DFT results

compound	system	method	remark	In 3d5/2 core ionization energy (relative to the vacuum level of the surface with no adsorbate, calibrated using one experimental peak) [eV]
bare bixbyite In2O3(111)	surface In atom (bonded to 5 O, and to F of the adsorbate; 1.0 Å below the adsorbate-free surface's top heavy atom; one of 4 alike) beside reacted NF3 (split into NO (with O from the slab, on O) and 3 × F (on In)), coverage 0.56 per nm²	PBEsol ΔSCF on r²SCAN+rVV10 geometries	its lab check passed, but had no case like this; its calibration, in a metal, may not carry over; other products may be lower	449.62
bare, unpassivated (110) InP	surface In atom (bonded to 3 P, and to O of the adsorbate; 0.2 Å below the adsorbate-free surface's top heavy atom) beside the adsorbed product of the step MeOH → OMe* + H* (MeOH dissociates at a bond to H), coverage 0.68 per nm²	HSE06 ΔSCF on r²SCAN+rVV10 geometries	its lab check passed, but had no case like this; its calibration, in a metal, may not carry over; the product may have lower forms	448.86